Task: estimate the PBE result for the bcc Fe(110) surface (film thickness 10.0 Å).
Answer: electronic DOS in a window of about ±0.2 eV centered on the Fermi energy 1.189 states/eV per atom, spin polarization near EF 12.27 % and maximum local spin moment 2.549 Bohr magnetons

Q: What does PBE give for the trigonal Pt-Cu-Al compound Pt2CuAl6(10-10) surface (P-3m1) (film thickness 3.6 Å)?
A: The electronic DOS in a window of about ±0.2 eV centered on the Fermi energy is 0.631 states/eV per atom.

Task: estimate the PBE result for the AlB2-type YSi2(11-20) surface (film thickness 8.1 Å) (remark: doubtful).
Answer: electronic DOS in a window of about ±0.2 eV centered on the Fermi energy 0.291 states/eV per atom

Q: What does r2SCAN give for CdI2-type FeBr2 (P-3m1)?
A: The electronic DOS in a window of about ±0.2 eV centered on the Fermi energy is 0.818 states/eV per atom, the average band velocity magnitude at EF is 1.569 10⁵ m/s, the spin polarization near EF is -100 % and the maximum local spin moment is 3.577 Bohr magnetons.
Experimentally, it has an ordered moment of 4.2 μB (for Fe, 4.2 K).

Q: What does PBE give for monoclinic ordered Ga0.4Al0.6 (C2/m)?
A: The electronic DOS in a window of about ±0.2 eV centered on the Fermi energy is 0.405 states/eV per atom.

Task: estimate the PBEsol result for the (100) surface of TiW3 (C2/m) (4.5 Å film).
Answer: electronic DOS in a window of about ±0.2 eV centered on the Fermi energy 1.420 states/eV per atom

Q: What does PBEsol give for tetragonal tungsten germanide (WGe2) (I4/mmm)?
A: The electronic DOS in a window of about ±0.2 eV centered on the Fermi energy is 0.281 states/eV per atom and the average band velocity magnitude at EF is 4.652 10⁵ m/s.

Task: estimate the PBEsol result for a (110) film of NiPt (about 8 Å thick ({100} on the underlying cubic axes)).
Answer: electronic DOS in a window of about ±0.2 eV centered on the Fermi energy 1.647 states/eV per atom, spin polarization near EF -44.01 % and maximum local spin moment 0.742 Bohr magnetons

Task: estimate the r2SCAN result for tetragonal Co-Ni-Al compound CoNiAl2 (P4/mmm).
Answer: electronic DOS in a window of about ±0.2 eV centered on the Fermi energy 0.347 states/eV per atom, average band velocity magnitude at EF 6.510 10⁵ m/s, spin polarization near EF 19.89 % and maximum local spin moment 0.805 Bohr magnetons

Task: estimate the vdW-DF2 result for the orthorhombic CoNiGeSi(010) surface (Pmc21) (film thickness 5.8 Å).
Answer: electronic DOS in a window of about ±0.2 eV centered on the Fermi energy 0.512 states/eV per atom

Task: estimate the PBE+D3(BJ) result for a freestanding sheet of monoclinic tantalum tungsten telluride (TaWTe4) (Cm) (1-layer-thick film).
Answer: electronic DOS in a window of about ±0.2 eV centered on the Fermi energy 0.650 states/eV per atom

Q: What does r2SCAN give for a (110) film of KHg2 (about 11 Å thick) (remark: doubtful)?
A: The electronic DOS in a window of about ±0.2 eV centered on the Fermi energy is 0.443 states/eV per atom.

Task: estimate the r2SCAN result for a freestanding sheet of monoclinic niobium cobalt telluride (NbCoTe2) (P21/c) (1-layer-thick film).
Answer: electronic DOS in a window of about ±0.2 eV centered on the Fermi energy 0.697 states/eV per atom

Q: What does PBE+D3(BJ) give for a freestanding sheet of tetragonal tin copper oxide (SnCuO2) (P4mm) (N = 4 layers) (remark: doubtful)?
A: The electronic DOS in a window of about ±0.2 eV centered on the Fermi energy is 0.385 states/eV per atom.

Task: estimate the PBEsol result for the (110) surface of ScTaGe4 (F222) (8.8 Å film).
Answer: electronic DOS in a window of about ±0.2 eV centered on the Fermi energy 0.564 states/eV per atom

Q: What does optB88-vdW give for the tetragonal Ir-Rh-Al compound IrRhAl2(110) surface (P4/mmm) (film thickness 4.2 Å)?
A: The electronic DOS in a window of about ±0.2 eV centered on the Fermi energy is 0.651 states/eV per atom.

Task: estimate the PBEsol result for the (111) surface of purple plague (Al2Au) (Fm-3m) (13.9 Å film).
Answer: electronic DOS in a window of about ±0.2 eV centered on the Fermi energy 0.443 states/eV per atom

Task: estimate the r2SCAN result for the orthorhombic Ti3CN2(001) surface (Immm) (film thickness 13.5 Å).
Answer: electronic DOS in a window of about ±0.2 eV centered on the Fermi energy 0.374 states/eV per atom

Task: estimate the PBEsol result for a (11-20) slab of rhombohedral barium nitride (Ba2N) (R-3m) (film thickness 3.9 Å).
Answer: electronic DOS in a window of about ±0.2 eV centered on the Fermi energy 0.466 states/eV per atom

Task: estimate the PBE result for the (010) surface of TiPdSi2 (Pmn21) (5.7 Å film) (remark: doubtful).
Answer: electronic DOS in a window of about ±0.2 eV centered on the Fermi energy 0.549 states/eV per atom

Q: What does PBEsol give for the β-FeB(001) surface (Pnma) (film thickness 6.0 Å)?
A: The electronic DOS in a window of about ±0.2 eV centered on the Fermi energy is 0.615 states/eV per atom, the spin polarization near EF is -41.11 % and the maximum local spin moment is 2.099 Bohr magnetons.

Task: estimate the BLYP result for the monoclinic Co-Pd compound CoPd(001) surface (C2/m) (film thickness 13.1 Å).
Answer: electronic DOS in a window of about ±0.2 eV centered on the Fermi energy 1.226 states/eV per atom, spin polarization near EF -79.92 % and maximum local spin moment 1.933 Bohr magnetons

Task: estimate the WC result for a sheet of Janus PtSSe (P3m1) (3 layers) (remark: doubtful).
Answer: electronic DOS in a window of about ±0.2 eV centered on the Fermi energy 0.142 states/eV per atom

Q: What does PBEsol give for the B2 ScRu(110) surface (Pm-3m) (film thickness 11.3 Å)?
A: The electronic DOS in a window of about ±0.2 eV centered on the Fermi energy is 0.880 states/eV per atom.

Q: What does r2SCAN give for the theta-TaN(11-20) surface (film thickness 13.2 Å)?
A: The electronic DOS in a window of about ±0.2 eV centered on the Fermi energy is 0.355 states/eV per atom.

Q: What does PBEsol give for a (11-20) slab of trigonal niobium vanadium carbide (NbVC) (P3m1) (film thickness 7.5 Å)?
A: The electronic DOS in a window of about ±0.2 eV centered on the Fermi energy is 0.777 states/eV per atom.

Q: What does PBEsol give for a film, in (001) orientation, of Zr-Ni compound ZrNi (~8 Å thick, outermost Ni replaced by Pt)?
A: The electronic DOS in a window of about ±0.2 eV centered on the Fermi energy is 0.896 states/eV per atom.

Task: estimate the rVV10 result for a freestanding sheet of orthorhombic MnFePBr (Pmm2) (N = 3 layers).
Answer: electronic DOS in a window of about ±0.2 eV centered on the Fermi energy 0.676 states/eV per atom, spin polarization near EF 41.95 % and maximum local spin moment 2.444 Bohr magnetons

Q: What does PBEsol give for orthorhombic tungsten molybdenum silicide (W2MoSi6) (Fmmm)?
A: The electronic DOS in a window of about ±0.2 eV centered on the Fermi energy is 0.080 states/eV per atom, the polycrystalline shear modulus in the Voigt-Reuss-Hill approximation is 197.2 GPa and the VRH Young's modulus is 459.5 GPa.

Q: What does PBE give for the FeSi-type CrSi(001) surface (film thickness 4.5 Å) (remark: doubtful)?
A: The electronic DOS in a window of about ±0.2 eV centered on the Fermi energy is 0.590 states/eV per atom.

Q: What does LDA give for a (101) slab of tetragonal nickel boride (Ni2B) (I4/mcm) (film thickness 6.5 Å)?
A: The electronic DOS in a window of about ±0.2 eV centered on the Fermi energy is 0.678 states/eV per atom.

Q: What does PBEsol give for a (111) film of ScPt3 (about 9 Å thick, with La for the outermost Sc)?
A: The electronic DOS in a window of about ±0.2 eV centered on the Fermi energy is 0.894 states/eV per atom.